cubic SrTiO₃(100)/cubic BaZrO₃(100) interface; r2SCAN+rVV10; work of separation 1.42 J/m²; shortest distance across 2.00 Å; interface dipole 1.25 eV
hexagonal MoTe₂(0001)/hexagonal BN(0001) interface; r2SCAN+rVV10; work of separation 0.352 J/m²; shortest distance across 3.63 Å; interface dipole 0.263 eV
cubic SrTiO₃(100)/β-In₂S₃(001) stack; r2SCAN+rVV10 with HSE06 band edges; valence offset (film less substrate) -0.990 eV; conduction offset (film less substrate) 0.414 eV
trigonal La₂O₂S(01-11)/cubic CdTe(110) stack; r2SCAN+rVV10 with HSE06 band edges; valence offset (film less substrate) -1.38 eV; conduction offset (film less substrate) 1.41 eV
TeO₃ (tellurium trioxide) (R32); r2SCAN+rVV10; hole mass in the heaviest direction 9.11 mₑ; holes' distance to the next band at their edge 0.00 eV; holes' least distance to the next band, among the states near their edge 0.00 eV; distance from the holes' edge to the other spin's 0.00 eV
Hg7CdGa16O32 (P-43m); r2SCAN+rVV10; bulk modulus 182 GPa
Co₃Si₆H (P-3m1); r²SCAN; magnetic moment 0.00 μB/atom
tetragonal CaMoO₄(001)/monoclinic HfS₃(001) interface; r2SCAN+rVV10; work of separation 0.250 J/m²; shortest distance across 2.97 Å; interface dipole 0.195 eV
rhombohedral BaTiO₃(11-20)/cubic BaO(100) interface; r2SCAN+rVV10; work of separation 0.551 J/m²; shortest distance across 2.56 Å; interface dipole 1.30 eV
Hf6IrSb2 (P-62m); r²SCAN; formation energy -0.67 eV/atom
CuTaO₃ (C2/m); r2SCAN+U; magnetic moment 0.00 μB/atom
fcc Ag(111)/monoclinic CaGa₄O₇(110) interface; r2SCAN+rVV10; shortest distance across 2.35 Å; interface dipole -0.0811 eV
hexagonal GaS(0001)/cubic ZrO₂(111) stack, fit 2; r2SCAN+rVV10 with HSE06 band edges; valence offset (film less substrate) 1.83 eV; conduction offset (film less substrate) -0.887 eV
Re on InGaP2(110); r2SCAN with HSE06 band edges (remark: this method failed a lab check: a barrier's change between two contacts on one III–V crystal; this method failed a lab check: a barrier's change between two nitrides or other such compounds on Si or Ge); electron barrier 0.400 eV; hole barrier 1.33 eV
MnHf3N4 (Pm-3m); r²SCAN; bulk modulus 260 GPa
tetragonal CuInSe₂(103)/palmierite-type Sr₃V₂O₈(01-15) interface; r2SCAN+rVV10; work of separation 0.937 J/m²; shortest distance across 2.18 Å; interface dipole 1.37 eV
marcasite-type OsSb₂(101)/orthorhombic RuSb₂(101) stack; r2SCAN+rVV10 with HSE06 band edges; valence offset (film less substrate) -0.102 eV; conduction offset (film less substrate) 0.261 eV
baddeleyite-structured ZrO₂(−111)/V(110) interface; r2SCAN+rVV10 with HSE06 band edges; electron barrier 1.31 eV
RuAl(110) on Al2O3(100) (β-gallia structure); r2SCAN+rVV10 (remark: this method failed a lab check: a work of adhesion's change between two substrates); work of separation 0.640 J/m²; work of adhesion (at most twice the metal's surface energy) 0.636 J/m²; contact angle 140 degrees
bcc Cs(110)/B2 TiRe(110) interface; r2SCAN+rVV10; work of separation 0.988 J/m²; shortest distance across 3.36 Å; contact potential -2.66 eV
cubic CsBr(110)/tetragonal CuGaS₂(110) stack; r2SCAN+rVV10 with HSE06 band edges; valence offset (film less substrate) -2.22 eV; conduction offset (film less substrate) 1.16 eV
fcc Au(110)/rhombohedral GaF₃(10-14) interface; r2SCAN+rVV10; shortest distance across 2.42 Å; interface dipole -2.76 eV
Pm-3m BaMoO3(110) on F-43m BAs(110); r2SCAN+rVV10; shortest distance across 1.41 Å; interface dipole -1.89 eV
cubic NaCl(110)/orthorhombic LaFeO₃(100) stack; r2SCAN+rVV10 with HSE06 band edges; valence offset (film less substrate) -1.23 eV; conduction offset (film less substrate) 1.79 eV